[optB88-vdW//rev-vdW-DF2] the reaction Rh(acac)(cod)* → Rh(acac)* + cod* on Rh(111) precovered with 10.2 Si per nm², 1.57 nm² cell, acac: acetylacetonate, cod: 1,5-cyclooctadiene (remark: the same calculation in rev-vdW-DF2 missed its lab check on clean surfaces' barriers; the barrier may be far too high, as the path may not begin at the reactant's lowest pose; the surface itself rearranges; the clean surface's value is doubtful; only an estimate, as no saddle converged; it binds differently on the clean surface): ΔΔE_TS (covered − clean, each vs. gas phase) = -1.09 eV